Cu2S (copper sulfide) (P21/c) | r²SCAN+rVV10 | net spin moment 0.00 Bohr magnetons per atom
Pd3Se5Cl (P31m) | r²SCAN+rVV10 | net spin moment 0.00 Bohr magnetons per atom
Mn7Cl12 (manganese chloride) (P1) | r²SCAN | net spin moment 0.26 Bohr magnetons per atom
TaI4Br (Pmmn) | r²SCAN+rVV10 | net spin moment 0.00 Bohr magnetons per atom
CeFe5Al4 intermetallic (R-3m) | GGA-PBE | net spin moment 0.00 Bohr magnetons per atom
Sc2CSe (P63/mmc) | r²SCAN+rVV10 | net spin moment 0.00 Bohr magnetons per atom
CsFeZrTe3 (cesium iron zirconium telluride) (Cmcm) | r²SCAN | net spin moment 0.00 Bohr magnetons per atom
TiN (P63/mmc) | GGA-PBE | net spin moment 0.00 Bohr magnetons per atom